Simulation summary

formula & space group & case & theory & remark & result \\
\hline
low-density a-InGaZnO4 (ρ = 5.53 g/cm³) & - & O atom (bonded to 3 In and 1 Ga at 2.00 to 2.26 Å), melt-quench model no. 3, without defects & DFT (r2SCAN) & such values missed their lab check; a learned potential made the glass & C_Q(¹⁷O) -2.58 MHz; quadrupole asymmetry parameter η 0.19 \\
vacancy-compensated Ga-doped Pca2₁ ZrO2, Ga on 6.25% of cation sites and vacancies on 1.56% of O sites & - & (001) film, +1% biaxial strain, Zr30Ga2O63 SQS cell, single domain, axis 1 = long axis, axis 3 ∥ P (fluorite reference) & DFT (LDA) & not checked against measurements & second-order elastic constant C44 68 GPa; second-order elastic constant C55 58 GPa; second-order elastic constant C66 93 GPa \\
CoCp2 adsorbed on amorphous Al2O3 with 7.2 OH per nm² & - & coverage 0.90 per nm², intact & r2SCAN+rVV10 in VASP & not checked against measurements; one small patch, and a learned potential made the glass; the surface is metastable, as it has a lower form & adsorbate binding energy E_b (more negative = stronger binding) -0.87 eV \\
gas-phase dissociation iPrNH2 → CH3CH(CH2)NH2 + H & - & parent molecule: isopropylamine & r2SCAN-D4//ωB97X-D3(BJ) & not checked against measurements & BDE at 0 K 4.11 eV \\
the gas-phase dissociative electron attachment e⁻ + YCl3(C2H4) → YCl3⁻ + C2H4 & - & - & r2SCAN-D4//ωB97X-D3(BJ) & not checked against measurements & reaction threshold energy from thermochemistry at 0 K -0.78 eV \\
reaction 3 MoO2Cl2(g) → Mo(s) + 2 MoOCl3(g) + 2 O2(g) & - & - & ωB97M-V with measured sublimation enthalpies & this method missed its lab check & ΔH_r at 298 K 8.11 eV \\
vapor-phase elimination of atomic O from Co(O)H to give CoH & - & - & PBE0-D3(BJ)//ωB97X-D3(BJ) & not checked against measurements & BDE at 0 K 3.87 eV \\
HF attack on a SiF3-OGe(OH)3 cluster representing oxidized SiGe with Si–O bond rupture in aqueous medium & - & explicit solvation by 3 further H2O, 1 mol dm⁻³ etchant, by an associative mechanism & LC-ωPBE-D3(BJ)/SMD//B3LYP-D4 & this method missed its lab check & maximum Gibbs energy rise from the reactants or any minimum to a later transition state at 25 °C 35.0 kJ/mol; common logarithm of the transition-state theory (TST) rate per bond per second in 1 molar etchant at 25 °C 6.7 \\
amorphous oxide with a metal composition of In:Ga:Zn = 5:1:6 & - & 30 In atoms, melt-quench model no. 2, without defects & HSE06 on r2SCAN geometries & such values missed their lab check, which had only other elements; a learned potential made the glass & absolute indium-115 quadrupolar coupling C_Q averaged over all indium atoms 196 MHz; mean abs(C_Q) of ¹¹⁵In (14 sites, In–O CN = 5) 227 MHz; mean abs(C_Q) of ¹¹⁵In (13 sites, In–O CN = 6) 167 MHz \\
rutile TiO2 & P42/mnm & Ga on Ti's site, charge +1, spin 1, about Cs symmetry, nucleus: Ti with 6 O at 1.83 to 2.13 Å, 2.12 Å from the atom with the most spin & hybrid DFT (HSE06) & - & principal titanium-47 hyperfine parameter closest to zero 3.10 MHz; intermediate-magnitude principal value of the ⁴⁷Ti hyperfine tensor 3.29 MHz; principal titanium-47 hyperfine parameter of greatest magnitude 3.34 MHz; core-polarization contribution to the ⁴⁷Ti isotropic hyperfine coupling -0.89 MHz \\
non-crystalline In-Ga oxide of metal composition In:Ga = 1:1 & - & In atom (bonded to 6 O; to 7 O without the defect; 2.73 Å from the defect) at interstitial H (charge +1; as a hydroxyl; nearest metals Ga at 2.5 Å, Ga at 2.7 Å, In at 2.7 Å, In at 2.7 Å and Ga at 2.8 Å) & DFT (r2SCAN) & not checked against measurements; a learned potential made the glass; without the cell's charged background, about 0.2 eV higher per unit of positive charge; with the core hole its sign may differ & ΔE_B(In 1s, initial state) with respect to the pristine-film In average -0.11 eV; initial-state contribution to the In 1s binding energy shift, referenced to the same atom with no defect present 0.09 eV \\
antipolar HfO2 (Pbca, No. 61) with 9.38% N occupancy of the anion positions and 4.69% of the O positions unoccupied to compensate & - & unstrained Hf32O55N6 supercell & HSE06 on r2SCAN+rVV10 geometries & not checked against measurements & total energy relative to the ferroelectric orthorhombic phase (Pca21) -4.7 meV per formula unit \\
the reaction CO2* → CO* + O* on Al/Ni-terminated NiAl(110) & - & - & harmonic transition-state theory on rev-vdW-DF2 & this method missed its lab check on barriers & log10(k_f/s⁻¹) at 200 °C 6.6; log10(k_f/s⁻¹) at 300 °C 7.8; log10(k_f/s⁻¹) at 400 °C 8.7; log10 of the backward rate constant in site⁻¹ s⁻¹ at 300 °C and unit coverages 1.5; log10 of the reactive sticking coefficient at 300 °C -2.5 \\
ZnO & - & Zn-site As, q = +1, n_def = 1 × 10²⁰ cm⁻³, no scattering by free carriers & r2SCAN + T-matrix and Boltzmann transport & this method missed its lab check on dopants that give free carriers; the defect's scattering is probably a little low; the longest shear waves are probably too slow & defect contribution to the mean phonon scattering rate at 0.5 THz 0.25 ns⁻¹; defect contribution to the mean phonon scattering rate at 1 THz 3.7 ns⁻¹ \\
clean (111) surface of copper & - & reaction [C8H17S]* + Ru(EtCp)2 → EtCp* + [C8H17S]Ru(EtCp) (Ru(EtCp)2 = bis(ethylcyclopentadienyl)ruthenium) at a full inhibitor layer of 1-octanethiol (bound by OctSH → C8H17S* + ½ H2; 6.1 per nm²), 1.48 nm² supercell, gas pressure 10 Pa & transition-state theory on rev-vdW-DF2//r2SCAN+rVV10 & not checked against measurements; an inhibitor lifts off the surface, over an unknown barrier; from a constrained structure, not a true saddle; with estimated vibrations & Arrhenius activation energy referenced to the adsorbed state at 250 °C 8.75 eV; log10 of the rate constant from the adsorbed state in s⁻¹ at 250 °C -70.4; log10 of the fraction of impinging molecules that react at 250 °C -85.6 \\
bare Si(100) in the p(2×2) buckled-dimer reconstruction & - & surface Si atom (bonded to 3 Si, and to C of the adsorbate; 0.2 Å below the adsorbate-free surface's top heavy atom; one of 2 alike) beside reacted InMe3 (split into CH3In (on Si) and 2 × CH3 (on Si)), adsorbed at an areal density of 0.85/nm² & r2SCAN+rVV10 & other products may be lower & minimum Si–Si bond length 2.35 Å; d_max(Si–Si) 2.41 Å; Si(surface)-C(adsorbate) bond distance 1.89 Å \\
reaction SiF2(NCO)(g) + e⁻ → SiF2⁺(g) + NCO⁻(g) + e⁻ & - & - & CCSD(T)//ωB97X-D3(BJ) & not checked against measurements & reaction threshold energy from thermochemistry at 0 K 10.15 eV \\
rutile TiO2 codoped with 1 Be_Ti and 2 Ta_Ti per 8 f.u. & - & most stable of the configurations tested, unstressed, monoclinic Cm, axes as in ideal rutile with a ≤ b & DFT-PBEsol & not checked against measurements; the rutile cell is partly reconstructed; the cell is polar, so this may be a frozen ferroelectric's response; undoped rutile TiO2 comes out much too soft; includes local shifts around the defects & ionic polarization calculated from formal charges 19.8 μC/cm2 \\
*SiCl2CH3 → *SiClCH3 + *Cl over Ni(111) & - & - & RPBE//rev-vdW-DF2 & - & activation barrier relative to the adsorbed reactant 0.11 eV \\
reaction Ni(CH2CHCH)* → Ni* + CH2CHCH* on Ni-terminated δ-Ni2Si(100) (axes b < a < c) & - & - & rev-vdW-DF2 & this method puts whole depositions too far uphill & energy change of the surface reaction, each species adsorbed on its own 0.13 eV \\
MoN & Pnma, no. 62 & W solute, rich limits from the elemental reference phases or the onset of spontaneous vacancy formation, neglecting secondary compound phases & DFT (r2SCAN) & not checked against measurements; the perfect host can distort, which makes this less sure; this route is in doubt & activation energy for interstitial diffusion at equilibrium under Mo-rich conditions, referenced to the most stable site 10.85 eV; activation energy for interstitial diffusion at equilibrium under N-rich conditions, referenced to the most stable site 11.88 eV \\
Cu in place of one Si atom in the top plane of the Si-terminated NiSi2(111) surface & - & - & rev-vdW-DF2 & this method missed its lab check on pure metals & energy to replace one silicon atom with copper using the elemental solids as reservoirs 0.51 eV; impurity segregation energy, E(this site) − E(same site type 4.6 Å deep) 0.75 eV \\
neutral loss of CO on electron ionization of gaseous Cr(CO)6 (products: Cr(CO)5⁺ + CO + 2 e⁻) & - & - & r2SCAN-D4//ωB97X-D3(BJ) & the double hybrid and the other functionals disagree; a ground state's spin is unsure & reaction threshold energy from thermochemistry at 0 K 10.30 eV \\
CaF2 & Fm-3m, no. 225 & fluorite, sheared on the (001) plane in the [100] direction, all other stresses relaxed to zero & RPBE & past the first instability in r2SCAN & true shear stress at a shear strain of 24.5% 5.08 GPa; true shear stress at a shear strain of 28% 5.57 GPa; true shear stress at a shear strain of 31.5% 5.97 GPa; true shear stress at a shear strain of 35% 6.23 GPa; true shear stress at a shear strain of 38.5% 6.35 GPa; true shear stress at a shear strain of 42% 6.37 GPa \\